Task: estimate the r2SCAN+SOC result for holes in zinc tungsten nitride (Zn3WN4) (I-42m).
Answer: Seebeck coefficient at 900 K and a carrier concentration of 1e+18 cm⁻³ 814 μV K⁻¹, Seebeck coefficient at 900 K and a carrier concentration of 1e+19 cm⁻³ 615 μV K⁻¹, Seebeck coefficient at 900 K and a carrier concentration of 1e+20 cm⁻³ 418 μV K⁻¹ and Seebeck coefficient at 900 K and a carrier concentration of 1e+21 cm⁻³ 224 μV K⁻¹

Task: estimate the r2SCAN+rVV10 result for strontium aluminum antimonide (Sr3AlSb3) (Cmce).
Answer: rms displacement u_rms of Sr along [100] at T = 298 K 0.118 Å, rms displacement of Sr along the b axis at 298 K 0.117 Å, root mean square atomic displacement (Sr, ∥ c, 298 K) 0.113 Å, rms displacement u_rms of Al along [100] at T = 298 K 0.104 Å, rms displacement of Al along the b axis at 298 K 0.101 Å and root mean square atomic displacement (Al, ∥ c, 298 K) 0.103 Å

Q: What does r²SCAN give for RhAsS (Pca21)?
A: The elastic stiffness C44 is 83.2 GPa, the elastic stiffness C55 is 81.6 GPa and the elastic stiffness C66 is 83.7 GPa.

Q: What does r²SCAN give for FeSeS (Pmn21) (at 600 K)?
A: The median phonon mean free path for heat conduction is 27 nm, the v_median of heat-carrying phonons is 3.5 km/s and the median phonon scattering time for heat-carrying modes is 7.3 ps.